Zr16Si4C5N15 in P3m1 by r2SCAN => density 6.46 g/cm³, energy above competing phases 38 meV/atom, cohesive energy 7.03 eV/atom, states at Fermi level 0.12 per eV per atom
SrCe2O4 in Cmcm by r2SCAN => density 6.15 g/cm³, cohesive energy 6.43 eV/atom, states at Fermi level 0.311 per eV per atom
ZnV2O4(OH)2 in Pnma by r2SCAN+U => density 4.26 g/cm³, energy above competing phases 17 meV/atom
SrMg3Be4Si8P16 in P-4 by LAK => density 2.43 g/cm³, energy above competing phases 142 meV/atom
zirconium lead oxide Zr4PbO2 in P63/mmc by r2SCAN => density 8.42 g/cm³, energy above competing phases 212 meV/atom, cohesive energy 6.06 eV/atom, states at Fermi level 0.36 per eV per atom
Lu8Si4O19(O2) in P1 by r2SCAN => density 7.42 g/cm³, energy above competing phases 61 meV/atom, cohesive energy 6.87 eV/atom
CaPd3O4 in Pm-3n by r2SCAN => density 7.35 g/cm³, energy above competing phases -104 meV/atom, cohesive energy 4.57 eV/atom
SnAs2O5 in C2/c by r2SCAN => density 5.25 g/cm³, energy above competing phases 59 meV/atom, cohesive energy 4.33 eV/atom
GaSiTe in R-3m by r2SCAN+rVV10 => density 4.69 g/cm³, energy above competing phases 25 meV/atom, cohesive energy 3.70 eV/atom
calcium promethium platinum nitride CaPm30PtN30 in R-3 by r2SCAN => density 7.96 g/cm³, energy above competing phases 45 meV/atom
Sc-Ti-Ir compound ScTi2Ir3 in C2/m by PBEsol => density 13.12 g/cm³, energy above competing phases 50 meV/atom, states at Fermi level 0.78 per eV per atom
ordered Hf2.5Zr1.5N in Ibam by r2SCAN => density 10.68 g/cm³, energy above competing phases 117 meV/atom, cohesive energy 6.57 eV/atom, states at Fermi level 0.83 per eV per atom